formula & space group & method & E_f [eV/atom] \\
\hline
Co2O4H & P2/m & r2SCAN meta-GGA & -1.2 \\